DFT results

DFT-LDA gives a (010) slab of orthorhombic Ir3ZrMg2 (Cmmm) (13.4 Å thin film) a vacuum work function of 4.7 eV.
GGA-PBEsol gives a (001) slab of orthorhombic PdPtMg3 (Cmcm) (9.1 Å thin film) a vacuum work function of 4.2 eV.
vdW-DF-C09 gives a (100) slab of tetragonal Ga2AuIrLa (P4/nmm) (6.4 Å thin film) a vacuum work function of 3.8 eV.
r²SCAN+D3(BJ)-ATM gives P substituting for C in a sheet of Sc4C2F3 (1 in 8) (remark: doubtful) a vacuum work function of 3.6 eV.